Q: What does transition-state theory on optB88-vdW//r²SCAN+rVV10 give for the reaction O-H* + Hf(MeCp)2Me(OMe) → O-Hf(MeCp)2(OMe)* + CH4 (Hf(MeCp)2Me(OMe) = methoxo(methyl)bis(methylcyclopentadienyl)hafnium) on SiOCH model surface of methylated a-SiO₂ (2.8 Si-CH₃/nm², 1.4 OH/nm²) (at a gas pressure of 10 Pa, in a 1.45 nm² simulation cell) (remark: r2SCAN+rVV10 missed its lab check on sticking probabilities; one patch of a glass that a learned potential made; the slab may have a lower form; with estimated vibrations)?
A: The log10 of the site-normalized net reaction rate in s⁻¹ at 150 °C, with competing channels neglected is 2.3, the log10 of the site-normalized net reaction rate in s⁻¹ at 250 °C, with competing channels neglected is 1.3, the log10 of the site-normalized net reaction rate in s⁻¹ at 350 °C, with competing channels neglected is 0.6 and the log10 of the site-normalized net reaction rate in s⁻¹ at 450 °C, with competing channels neglected is 0.2.